DFT results

amorphous phase of In-Ga-Zn-O with 5:1:3 cation stoichiometry, O atom (bonded to 1 In, 1 Ga and 2 Zn at 1.85 to 2.17 Å) (the lower in coupling of 2 such), pristine structure from quench run 5
functional: HSE06 on r2SCAN geometries
remark: such values missed their lab check; a learned potential made the glass
C_Q (e²qQ/h) of ¹⁷O: -2.83 MHz

amorphous phase of In-Ga-Zn-O with 1:2:1 cation stoichiometry, metal with the most spin at an O vacancy holding one H (charge 0; with one electron trapped on metals)
functional: LAK on r2SCAN geometries
remark: not checked against measurements; a learned potential made the glass; the isotropic part lacks core polarization; such forms are almost never the stable ones; some sites may ionize in a larger cell; some sites have a separate and much higher structure than the next lower charge's
isotropic ⁶⁹Ga hyperfine coupling, mean over 11 sites where that is Ga: 2386 MHz
min. A$_{iso}$(⁶⁹Ga) of 11 sites where that is Ga: 1129 MHz
highest isotropic hyperfine coupling of gallium-69 over 11 sites where that is Ga: 4148 MHz
site-to-site 1σ variation in the isotropic hyperfine coupling of ⁶⁹Ga over the 11 sites where that is Ga: 1055 MHz
isotropic ⁶⁹Ga hyperfine coupling (mean over the 7 sites where it's bonded to 3 O): 2156 MHz
isotropic ⁶⁹Ga hyperfine coupling (mean over the 3 sites where it's bonded to 3 O and 1 H): 2595 MHz

a-HfO$_{2}$ surface, no adsorbates, etch step *Hf + *OH + HCl(g) → *Hf-Cl + H2O(g) (HCl turning OH into H2O; once the site has reacted with 1 HCl), 1.19 nm² surface cell
functional: ωB97M-V//r2SCAN+rVV10
remark: not checked against measurements; a barrierless path may exist; a higher saddle may lie on the way; one patch of a glass that a learned potential made
overall activation barrier including product desorption (maximum energy increase from any state to a subsequent one): 0.66 eV

Se substituted for the threefold-coordinated N of a dangling bond backed by three Ga, near the interface of SiO$_{2}$ with the polar faces of Al$_{0.25}$Ga$_{0.75}$N, at a depth of 1.1 Å in Al$_{0.25}$Ga$_{0.75}$N, measured from interface 2 between its N face (000$\bar{1}$) and SiO$_{2}$
functional: HISS
remark: one site in one model; a metastable level in HSE06; the defect moves or rebonds away from this site; the same calculation in HSE06 missed its lab check
Fermi level position above the Al$_{0.25}$Ga$_{0.75}$N VBM where the stable charge state changes between +2 and +1: 1.90 eV
Fermi level position above the Al$_{0.25}$Ga$_{0.75}$N VBM where the stable charge state changes between +1 and 0: 1.40 eV